Computed values

molybdenum ditelluride, 2D sheet; GGA-PBEsol; average nearest-neighbor distance 2.701 Å; vertical height h between the lowest and highest atoms 3.605 Å; lattice parameter a 3.483 Å; avg. NN distance at the Te site (3 neighbors) 2.701 Å
β-NaFeO2-type zinc germanium nitride, -1.5% biaxial strain in (100), no Poisson relaxation; GGA-PBE; average nearest-neighbor distance 1.908 Å; shortest N–neighbor distance in the first coordination shell 1.867 Å; longest center-to-vertex distance in the N coordination polyhedron 2.041 Å
β-Li3N in P63/mmc, +2.25% biaxial strain in the (10-10) plane, other dimensions held; DFT-LDA; average nearest-neighbor distance 2.033 Å; shortest Li–neighbor distance in the first coordination shell 2.003 Å; longest center-to-vertex distance in the Li coordination polyhedron 2.317 Å
Cd2SeTe in P3m1, -1.5% biaxial strain in the (11-20) plane, other dimensions held; DFT-LDA; average nearest-neighbor distance 2.627 Å; shortest Te–neighbor distance in the first coordination shell 2.720 Å; longest center-to-vertex distance in the Te coordination polyhedron 2.754 Å
Y3TiO6 in P-62m, +2.25% biaxial strain in (0001), no Poisson relaxation; r²SCAN; average nearest-neighbor distance 2.083 Å; shortest Ti–neighbor distance in the first coordination shell 1.906 Å; longest center-to-vertex distance in the Ti coordination polyhedron 2.118 Å
NbWS3Te in P3m1, -3% biaxial strain in (0001), no Poisson relaxation; PBE+D3(BJ); average nearest-neighbor distance 2.488 Å; shortest Te–neighbor distance in the first coordination shell 2.884 Å; longest center-to-vertex distance in the Te coordination polyhedron 2.884 Å
InAlPSb in P3m1, on the lattice of GaAlPSb; GGA-PBEsol; average nearest-neighbor distance 2.413 Å; avg. NN distance at the In site (4 neighbors) 2.547 Å
Si2CGe in R3m, +1.6% biaxial strain in (0001), no Poisson relaxation; GGA-PBE; average nearest-neighbor distance 2.059 Å; shortest Si–neighbor distance in the first coordination shell 1.923 Å; longest center-to-vertex distance in the Si coordination polyhedron 2.096 Å